crystal; space group; theory; result
C6H20N3O8P; P21; r2SCAN+rVV10; "2p orbital population per C atom (occupied states) 2.7; C 2p-band center vs. VBM (occupied states) -4.88 eV; 1s orbital population per H atom (occupied states) 0.5; H 1s-band center vs. VBM (occupied states) -6.10 eV; 3p orbital population per P atom (occupied states) 1.1; P 3p-band center vs. VBM (occupied states) -4.58 eV"
PaFe2B6; Immm; DFT (r2SCAN); "2p orbital population per B atom (occupied states) 2.5; EF-referenced center of mass of the occupied B 2p partial DOS -5.52 eV"
UPtGa5; P4/mmm; DFT (r2SCAN); "4s orbital population per Ga atom (occupied states) 1.0; EF-referenced center of mass of the occupied Ga 4s partial DOS -6.60 eV; 4p orbital population per Ga atom (occupied states) 1.9; EF-referenced center of mass of the occupied Ga 4p partial DOS -3.72 eV"
CdTiTeO6; P-31c, No. 163; DFT (r2SCAN); "5p orbital population per Te atom (occupied states) 1.2; Te 5p-band center vs. VBM (occupied states) -5.09 eV; 2p orbital population per O atom (occupied states) 5.0; O 2p-band center vs. VBM (occupied states) -2.25 eV"